Calculated properties

MnTe2 in Cmce, No. 64, biaxially strained by -1.6% in the (001) plane by DFT-HSE06 → highest spin moment of any atom 3.828 μ_B; vs experimental value: unstrained MnTe2 (cubic, Pa-3): ordered moment = 5 μB (for Mn, 4.2 K)
SrCuCrS3 in P21/m, No. 11, ↑↓↑↓ spin order by vdW-DF2 → highest spin moment of any atom 2.842 μ_B, ΔE relative to the FM-initialised state 9.265 meV per Cr atom
BaScRhO6 in P-31c, No. 163, biaxially strained by -3% in the (0001) plane by DFT-HSE06 → highest spin moment of any atom 1.179 μ_B
TiTaO4 in P21/c, No. 14 by DFT-HSE06 → highest spin moment of any atom 0.859 μ_B
elpasolite Cs2KVF6 by DFT-PBEsol (remark: doubtful: two programs disagree under PBEsol) → highest spin moment of any atom 1.841 μ_B
Cs2CrF4 in I4/mmm, No. 139 by DFT-r2SCAN (remark: not the ground state) → highest spin moment of any atom 3.303 μ_B
W2Fe3Si in P63/mmc, No. 194, uud state by WC → highest spin moment of any atom 0.843 μ_B, energy relative to the FM-initialized state 77.98 meV per Fe atom
β-O in R-3m, No. 166 by BEEF-vdW → highest spin moment of any atom 0.821 μ_B, energy relative to the C2/m phase 4.90 meV atom⁻¹
Mn2CAs2O2 in C2/m, No. 12 by DFT-HSE06 → highest spin moment of any atom 4.420 μ_B
C10H10FeN4O10 in P-1, No. 2 by B3LYP → highest spin moment of any atom 3.580 μ_B
ErSc2Ga4 in I4/mmm, No. 139 by DFT-r2SCAN → highest spin moment of any atom 2.612 μ_B
CoCrCl6 in R-3, No. 148 by HSE03 → highest spin moment of any atom 2.845 μ_B
NpI3, sheet by PBEsol+U → highest spin moment of any atom 3.848 μ_B
Cu2CoI4 in Fmm2, No. 42 by SCAN0 → highest spin moment of any atom 2.653 μ_B
Ta2VO6 in P42/mnm by SCAN (remark: not the ground state) → highest spin moment of any atom 2.451 μ_B, median optical excitation energy 2.740 eV
Cs3ErV2O8 in P-3m1 by DFT-r2SCAN → highest spin moment of any atom 2.895 μ_B
CoPt3 in P4/nmm, No. 129 by BEEF-vdW (remark: doubtful) → highest spin moment of any atom 1.838 μ_B; vs experimental value: CoPt3 (Cu3Au type, Pm-3m): ordered moment = 1.64 μB (for Co, atomically ordered)
CrGe2F6 in P-1, No. 2 by revPBE0 → highest spin moment of any atom 3.755 μ_B
CdMn3Se2Te2 in R3m by TASK (remark: not the ground state) → highest spin moment of any atom 4.600 μ_B
Fe in Fm-3m, No. 225 by DFT (LDA) (remark: doubtful) → highest spin moment of any atom 0.000 μ_B; vs experimental value: Fe (γ, Fm-3m): ordered moment = 0.7 μB (for Fe, neutron diffraction)
Sc3CoPt2 in P4/mmm, No. 123, 12 GPa by DFT-PBEsol (remark: doubtful) → highest spin moment of any atom 0.358 μ_B
Ni4Mo3WO16 in C2 by DFT-PBEsol → highest spin moment of any atom 1.470 μ_B
CsCrSb2S7 in C2, spins parallel by SCAN0 → highest spin moment of any atom 2.979 μ_B
C14H20CuF12N2O2 in P2/c, at 1.5 GPa by r2SCAN+D3(BJ)-ATM → highest spin moment of any atom 0.617 μ_B